- AlCoRuSi [Pmmm]: r²SCAN C44 142 GPa, C55 136 GPa, C66 144 GPa
- Ti4Cr2C3As3 [C2/c]: r²SCAN Ti 3d PDOS per atom integrated over occupied states 2.9, barycentre of the filled part of the Ti 3d band referenced to the Fermi energy -2.84 eV, Cr 3d PDOS per atom integrated over occupied states 5.0, barycentre of the filled part of the Cr 3d band referenced to the Fermi energy -2.67 eV, C 2p PDOS per atom integrated over occupied states 3.4, barycentre of the filled part of the C 2p band referenced to the Fermi energy -3.75 eV
- Y4GeTeS2 [P2/m]: r²SCAN total DOS at the Fermi energy calculated with SOC 0.32 per eV per atom
- C36H24N6O8S4Zn2 [P-1]: r2SCAN+rVV10 electron effective mass 8.30 m0
- YSc2As3 [Immm]: r²SCAN reflectance at 450 nm 39 %, reflectance at 550 nm 40 %, reflectance at 633 nm 41 %, reflectance at 650 nm 42 %
- BaF6KV [P3m1]: r2SCAN+U magnetic moment 0.22 Bohr magnetons per atom
- Ni2Ir [Cmcm], 193Ir Mössbauer spectrum: r²SCAN Ir IS vs. Ir metal 0.66 mm/s
- In4Rh5Sn [P4/mmm]: r²SCAN average volume per atom 16.6 Å³/atom
- Au4CuMg [C2/m]: r²SCAN C44 50.3 GPa, C55 29.7 GPa, C66 56.3 GPa, C15 -5.6 GPa, C25 -0.5 GPa, C35 12.4 GPa
- F5N2Sr4 [Immm]: r²SCAN (remark: metallic, and in good metals electrons carry most of the heat) K/μ 2.09, longitudinal elastic wave velocity (v_l) 5.01 km s⁻¹, transverse sound velocity 2.71 km s⁻¹, average speed of sound 3.02 km s⁻¹, Debye temperature θ_D 348 K, amorphous limit of the lattice thermal conductivity 0.87 W/(m·K)
- BiSb2Sc6Se3 [C2/m]: r²SCAN C44 70.1 GPa, C55 38.2 GPa, C66 37.7 GPa, C15 13.9 GPa, C25 -10.9 GPa, C35 -8.7 GPa
- AuMg8Pt2 [C2/m]: r²SCAN Pt 5d PDOS per atom integrated over occupied states 9.5, barycentre of the filled part of the Pt 5d band referenced to the Fermi energy -3.42 eV, Au 5d PDOS per atom integrated over occupied states 9.8, barycentre of the filled part of the Au 5d band referenced to the Fermi energy -5.22 eV
- Co2InPr [Pmma]: r²SCAN main component V_zz of the EFG tensor at In 2.74 ×10²¹ V/m², quadrupole asymmetry parameter for indium 0.65, In quadrupolar coupling constant C_Q (absolute value) 51.1 MHz, max. NQR freq. (In) 8.22 MHz
- K2CuBr5 [I4mm]: r2SCAN+rVV10 shifted to the HSE06 gap calculated onset–gap separation (E_onset − E_gap) 0.03 eV, direct optical absorption onset E_onset at 10 μm⁻¹ 0.88 eV, direct absorption coefficient at 589 nm 32 per μm, η_max of an ideal 0.5 μm thick solar cell (direct transitions only) 24.6 %
- In2NiRu [P4/mmm]: r²SCAN DOS(E_F) 0.44 per eV per atom
- DyNa3Nd2Te6 [C2/m]: r2SCAN+rVV10 shifted to the HSE06 gap refractive index n for 589 nm light polarised normal to (001) 2.80, real part of the refractive index for E ∥ b at 589 nm 3.13, refractive index for 589 nm light polarised parallel to the a-axis 3.13
- N5NdSm4 [I4]: r²SCAN Bader volume averaged over Nd sites 17.3 Å³, Bader volume averaged over Sm sites 16.4 Å³, Bader volume averaged over N sites 16.1 Å³
- Pd9ScV2 [P4/mmm]: r²SCAN Bader volume averaged over Sc sites 9.8 Å³, Bader volume averaged over V sites 10.2 Å³, Bader volume averaged over Pd sites 16.6 Å³
- Mg3Rh4W [I4/mmm]: r²SCAN average volume per atom 14.7 Å³/atom
- Y5Fe2Ag2 [Cmce]: r²SCAN ΔH_f -0.04 eV/atom
- Cs3F7Nb [Cm]: r²SCAN μ_0M_s 0.047 T
- Ca3Cu2Ir [Pnma]: r²SCAN DOS(E_F) 0.64 per eV per atom
- KLiCa2Cl6 [R3]: r2SCAN+rVV10 energy offset between the first and second valence bands 0.00 eV
- Cu2ScZn9 [P6/mmm]: r²SCAN Cu quadrupolar coupling constant C_Q (absolute value) 9.78 MHz, max. NQR freq. (Cu) 4.89 MHz
- CaCuIn3 [I4mm]: r²SCAN Cu quadrupolar coupling constant C_Q (absolute value) 10.8 MHz, max. NQR freq. (Cu) 5.41 MHz
- COTi3 [C2/c]: r²SCAN absorptive part of the interband relative permittivity at 3 eV 10, absorptive part of the interband relative permittivity at 5 eV 7.3
- Ga5La4Sc [P4/mmm]: r²SCAN absorptive part of the interband relative permittivity at 0.5 eV 49, absorptive part of the interband relative permittivity at 0.75 eV 49, absorptive part of the interband relative permittivity at 1 eV 42, absorptive part of the interband relative permittivity at 1.25 eV 34, absorptive part of the interband relative permittivity at 1.5 eV 32, absorptive part of the interband relative permittivity at 2 eV 26
- IrMgRuV [F-43m]: r²SCAN (remark: metallic, and in good metals electrons carry most of the heat) K/μ 1.90, longitudinal elastic wave velocity (v_l) 5.90 km s⁻¹, transverse sound velocity 3.28 km s⁻¹, average speed of sound 3.65 km s⁻¹, Debye temperature θ_D 453 K, amorphous limit of the lattice thermal conductivity 1.2 W/(m·K)
- La2Mg3Rh2 [C2/m]: r²SCAN absorptive part of the interband relative permittivity at 3 eV 13, absorptive part of the interband relative permittivity at 5 eV 5.7
- CoGaO4Yb [R3m]: r2SCAN+U electron effective mass 42.00 m0
- Na2NiO6Pu [P2_1/c]: r2SCAN+U Ni 3d PDOS per atom integrated over occupied states 8.0, Ni 3d-band center vs. VBM (occupied states) -3.45 eV, Pu 6d PDOS per atom integrated over occupied states 1.7, Pu 6d-band center vs. VBM (occupied states) -3.71 eV, Pu 5f PDOS per atom integrated over occupied states 4.8, Pu 5f-band center vs. VBM (occupied states) -2.28 eV
- As2MgZn2 [P-3m1]: r²SCAN band gap pressure coefficient 17.5 meV/GPa, calculated dE_g/d ln V -1.22 eV, calculated volume deformation potential of the minimum direct band gap -3.05 eV, bulk modulus 69.7 GPa